Rb3Ga2F9 (space group P63/mmc) / r2SCAN shifted to the HSE06 gap / real part of the refractive index at 589 nm with the electric field perpendicular to c: 1.42 / refractive index for 589 nm light polarised parallel to the c-axis: 1.43
orthorhombic Na5NpTe4 (space group Immm) / r2SCAN+rVV10 shifted to the HSE06 gap / refractive index along the a axis at 589 nm: 2.55 / n (E ∥ b, λ = 589 nm): 2.32 / refractive index for 589 nm light polarised parallel to the c-axis: 2.36
monoclinic CuAuSe3S (space group P21/m) / r2SCAN shifted to the HSE06 gap / refractive index for 589 nm light polarised at an angle of 39° to the a-axis: 3.40 / refractive index n for 589 nm light polarised at 38° to the c axis: 4.40 / n (E ∥ b, λ = 589 nm): 4.10
GaSbI (space group C2/m) / r2SCAN+rVV10 shifted to the HSE06 gap / n(589 nm) nearly ⊥ ab: 2.90 / n (E ∥ b, λ = 589 nm): 3.33 / refractive index for 589 nm light polarised at an angle of 5° to the a-axis: 4.22